Computed values

crystal & system & method & remark & result \\
\hline
aluminum nitride & $\mathrm{S_{N}}$–$\mathrm{Si_{Al}}$, defect charge of 0 & r²SCAN & such values missed their lab check, which had only other elements & Al 2p ΔBE (initial state, defective minus perfect crystal, 4-atom average at 2.9 Å from the defect center) 0.28 eV; Al 2p binding energy shift from the defect-free crystal in the initial-state approximation, for one atom 3.4 Å from the defect centre (lower value of 2 site types at this distance) -0.30 eV; initial-state ΔE$_{B}$(Al 2p) w.r.t. perfect crystal (avg. of 2 atoms at r = 3.4 Å from defect center, higher-valued of 2 site types at this r) 0.09 eV; initial-state chemical shift of the aluminum 2p binding energy for one atom 3.5 Å from the centre of the defect, referenced to the perfect lattice -0.28 eV; initial-state chemical shift of the aluminum 2p binding energy for one atom 5.9 Å from the centre of the defect, referenced to the perfect lattice -0.35 eV \\
a-InGaZnO (In:Ga:Zn = 1:4:1) & O atom (neighbours In at 2.08 Å (which has 5 O), In at 2.12 Å (5 O), In at 2.12 Å (6 O); 2.32 Å from the defect) at an O vacancy (charge +2; the missing O was bonded to 3 In and 1 Ga; nearest metals In at 2.4 Å, In at 2.5 Å, In at 2.5 Å, Ga at 2.5 Å and Ga at 3.2 Å) & r²SCAN & such values missed their lab check; a learned potential made the glass; includes a lasting rearrangement of the glass & NQCC C_Q for ¹⁷O 4.84 MHz; electric-field-gradient (EFG) asymmetry η 0.63 \\
4H-silicon carbide & vanadium atom occupying a Si lattice site, 4H structure, k site of the Si sublattice, defect charge +1 & HSE06 (partly with r2SCAN force constants) + T-matrix & not checked against measurements; the defect's scattering is probably a little low; a charged defect's resonance can depend on the cell's size; from a small supercell, whose images affect the defect strongly & frequency of the lowest phonon-scattering resonance, sharp or broad, determined from scattering phase shifts 7.0 THz \\
zinc oxide & $\mathrm{N_{O}}$–$\mathrm{Zn_{i}}$, lowest-energy structure taken separately for each charge & DD-r2SCAN & not checked against measurements & relaxation volume in charge state +1 with the Fermi level at the valence band maximum 12.9 Å^3; relaxation volume at charge +1, Fermi level at the bottom of the conduction band 15.4 Å^3; slope of defect formation energy vs. (001) biaxial tensile strain, charge state +1, Fermi level at VBM -127 meV/%; dE_f/dε for uniaxial stress ∥ [100] (ε > 0 in tension, q = +1, E$_{F}$ = E$_{VBM}$, min. over orientations) -58 meV/%; maximum strain derivative of the defect formation energy over orientations, uniaxial tension along [100], charge state +1, Fermi level at the VBM -17 meV/% \\